Simulation summary

tetragonal Al2AgLiS4 (space group I-4, tetragonal) was studied in DFT-PBEsol, where its static k value equals 7.6.
A Sb-on-Ir substitution in monoclinic iridium pernitride (space group P21/c, monoclinic) (1 in 16) was studied in DFT-r2SCAN, where its a-axis lattice constant equals 4.857 Å, its unit-cell edge length b equals 4.906 Å, its c-axis lattice parameter equals 4.892 Å, its mean dopant-site bond length (CN = 6) equals 2.120 Å and its relative change in volume per atom equals 1.351 %.
Within r2SCAN+rVV10, a Te-on-Br substitution in orthorhombic CoSrO2Br (space group Cmcm, orthorhombic) (1 in 6) is found to have an average DOS within approximately ±0.4 eV of the Fermi level of 0.124 states/eV per atom, a spin polarization P close to the Fermi level of -39.51 %, a net spin magnetization integrated over the cell of 11 μ_B and a largest local magnetic moment (spin contribution) of 1.759 μ_B.
The (11-20) surface of Ti4AuZnC2 (space group P-6m2) (4.5 Å film) was studied in PET-OMAD-S (machine-learned potential), where its surface energy σ equals 2.31 J/m².
cubic NbAlPb2O6 (space group Fm-3m, cubic) was studied in DFT-HSE06, where its a-axis lattice constant equals 7.829 Å.
Within TM, a Sb-on-P substitution (site 2 of 2) in triclinic Al3NPAs (space group P1, triclinic) (1 in 8) (remark: doubtful: it includes the strain energy of another functional's geometry) is found to have a substitutional energy of 2.08 eV.
Within DFT-PBEsol, tetragonal NiNbSi2 (space group P4/nmm, tetragonal) is found to have an a-axis lattice constant of 3.548 Å, a c-axis lattice parameter of 8.598 Å, a D_calc of 6.375 g/cc, an avg. NN distance r_NN of 2.438 Å and a shortest interatomic distance of 2.295 Å.
Within DFT-PBEsol, a neutral F vacancy in CsNaHgF6 (space group P312) (27-atom cell) is found to have an average DOS within approximately ±0.4 eV of the Fermi level of 0.551 states/eV per atom.
hexagonal NbScC2(11-20) (space group P63/mmc, hexagonal) (8.0 Å film) was studied in r2SCAN+rVV10, where its WF equals 3.62 eV.
Within DFT-r2SCAN, an As-on-P substitution in trigonal Pd6Y2P3 (space group P31m, trigonal) (1 in 9) is found to have a substitutional energy of 0.45 eV.
tetragonal CrV3(110) (space group P4/mmm, tetragonal) (6.2 Å film) was studied in DFT-r2SCAN, where its surface energy σ equals 2.93 J/m².
Sb substituting for Te (site 2 of 3) in Ti2STe3 (space group Pm) (1 in 12) was studied in rVV10, where its substitutional energy equals 1.02 eV.
Within DFT-HSE06, a Sc-on-Hf substitution in Heusler SnNi2Hf (1 in 8) is found to have a substitutional energy of -0.34 eV.
A Pd-on-Sn substitution in δ-SnAu (space group P63/mmc, hexagonal) (25% Pd) was studied in M06-SX, where its average DOS within approximately ±0.4 eV of the Fermi level equals 0.349 states/eV per atom.
monoclinic Zn2Mg2CdO5 (space group C2, monoclinic) was studied in DFT-r2SCAN, where its mean separation ⟨d⟩ between zinc and its 4 closest neighbors equals 1.985 Å and its mean separation ⟨d⟩ between magnesium and its 4 closest neighbors equals 1.967 Å.
A Zn-on-Pt substitution in orthorhombic SnPt2Sr5 (space group Fmmm, orthorhombic) (1 in 8) was studied in BEEF-vdW, where its average DOS within approximately ±0.4 eV of the Fermi level equals 0.600 states/eV per atom.
Within DFT-r2SCAN, neutral H at an interstitial site in triclinic Zn2Ag10Ba (space group P-1, triclinic) (26-atom cell) is found to have an average DOS within approximately ±0.4 eV of the Fermi level of 0.291 states/eV per atom.
Within DFT-r2SCAN, a Sb-on-Si substitution in tetragonal Ni9NbSi2 (space group P4/mmm, tetragonal) (1 in 8) is found to have an a-axis lattice constant of 3.563 Å, a c-axis lattice parameter of 10.54 Å, a mean dopant-site bond length (CN = 12) of 2.571 Å and a relative change in volume per atom of 1.703 %.
Within DFT-r2SCAN, a Ga-on-Mg substitution in orthorhombic SnAu3La3Mg2 (space group Amm2, orthorhombic) (1 in 8) is found to have a substitutional energy of -0.13 eV.
Ca3Cu2O5 (space group Immm) was studied in r2SCAN+D4, where its average DOS within approximately ±0.2 eV of the Fermi level equals 0.221 states/eV per atom.
A Si-on-P substitution in monoclinic Al2GaPSb2 (space group Cm, monoclinic) (1 in 6) was studied in PET-MAD-S 1.6 (machine-learned potential), where its substitutional energy equals 1.51 eV.
Within DFT-r2SCAN, trigonal SnAl2Sr3O9 (space group P-3m1, trigonal) is found to have an average DOS within approximately ±0.4 eV of the Fermi level of 0.572 states/eV per atom.
Within PET-OMat-S (machine-learned potential), tetragonal CuNi4CoMo2 (space group P4/mmm, tetragonal) is found to have a volume per atom of 12.0 Å³ per atom.
Sc8ZnCuSe2S4 (space group C2/m) was studied in DFT-PBEsol, where its average DOS within approximately ±0.4 eV of the Fermi level equals 0.547 states/eV per atom and its mixing enthalpy with respect to P2/m Sc4CuSeS2 and P2/m Sc4ZnSeS2 equals 1.484 meV per atom.